Simulation summary

Compound, Symmetry, Functional, Remark, Highest optical phonon frequency at Γ [cm^-1]
Ni3Ag2, R-3m, MACE-MPA-0 (machine-learned potential), without LO-TO splitting, 255